{"compound": "Si₃C", "space_group": "#2", "system": "Mg(Si) defect (site 5 of 6), 1 in 24", "method": "DFT (PBEsol)", "cell length a [Å]": 3.429, "lattice parameter b [Å]": 6.156, "lattice parameter c [Å]": 11.46, "mean dopant–neighbour distance over the 4 closest atoms [Å]": 2.454, "ΔV/V (per-atom volumes) [%]": 1.025}
{"compound": "Y₄Ru₃Ni", "system": "(100) slab, about 7 Å thick ({110} on the underlying cubic axes)", "method": "rev-vdW-DF2", "E_vac − EF [eV]": 4.0}
{"compound": "Hf₂GeSb", "space_group": "#194", "system": "neutral v(Ge) defect, 32-atom cell, from the pure elements", "method": "DFT (PBEsol)", "ΔEf [eV]": 3.4}
{"compound": "PuIr₃B₂", "space_group": "#191", "method": "DFT-LDA", "DOS within ~0.4 eV of EF [states/eV per atom]": 1.082, "spin polarization near EF [%]": 78.65, "largest atomic spin magnetic moment [μ_B]": 4.774}
{"compound": "BaPtGe₃", "space_group": "#107", "system": "Pd(Pt) defect, 1 in 5", "method": "DFT (PBEsol)", "DOS within ~0.4 eV of EF [states/eV per atom]": 0.335}
{"compound": "InGa3N2As2", "space_group": "Cm", "system": "(010) surface, 9.0 Å film", "method": "DFT (PBEsol)", "IP [eV]": 4.5}
{"compound": "Ta2Zn3Al3", "space_group": "Pmmm", "system": "Ag substituting for Zn (next to 4 Al, 4 Ta and 4 Zn), 1 in 12", "method": "r2SCAN meta-GGA", "cell length a [Å]": 3.928, "lattice parameter b [Å]": 3.969, "lattice parameter c [Å]": 7.795, "mean dopant–neighbour distance over the 12 closest atoms [Å]": 2.799, "ΔV/V (per-atom volumes) [%]": 0.781}
{"compound": "NbMoN", "space_group": "#156", "method": "DFT (PBEsol)", "DOS within ~0.4 eV of EF [states/eV per atom]": 0.619}
{"compound": "Ti₄MoCo₃", "space_group": "#123", "system": "Sc(Ti) defect (next to 4 Co, 4 Mo and 6 Ti), 1 in 16", "method": "PET-MAD-S 1.6 (machine-learned potential)", "ΔE_sub [eV]": 0.7}
{"compound": "MoCuAl₄(101)", "space_group": "#123", "system": "16.9 Å film", "method": "vdW-DF3-opt1", "remark": "doubtful: it includes the strain energy of another functional's geometry", "surface formation energy [J m-2]": 1.5}
{"compound": "SrSnF₆", "space_group": "#225", "method": "r2SCAN meta-GGA", "cell length a [Å]": 8.756, "experimental value": "a = 8.594 Å (ordered ReO3 type, cubic, form listed for 953 K and below)"}
{"compound": "HfPdCu(110)", "space_group": "#107", "system": "11.9 Å film", "method": "DFT (PBEsol)", "E_vac − EF [eV]": 4.4}
{"compound": "Hf2CoN2", "space_group": "I4/mmm", "system": "(001) surface, 11.6 Å film", "method": "HSE06 hybrid DFT", "calculated band-gap energy [eV]": 0.0}
{"compound": "monoclinic indium orthovanadate", "space_group": "#12", "system": "Hf(V) defect (site 1 of 2), 1 in 4", "method": "MS1", "remark": "doubtful: it includes the strain energy of another functional's geometry", "ΔE_sub [eV]": -0.5}
{"compound": "ordered Ga₀.₄Al₀.₆P", "space_group": "#119", "system": "Ge(P) defect (site 1 of 3), 1 in 25", "method": "optB88-vdW", "remark": "doubtful: it includes the strain energy of another functional's geometry", "ΔE_sub [eV]": 2.1}
{"compound": "NbMo3As6", "space_group": "Cm", "system": "neutral As vacancy (site 4 of 6), 30-atom cell, from the pure elements", "method": "DFT (PBEsol)", "ΔEf [eV]": 3.0}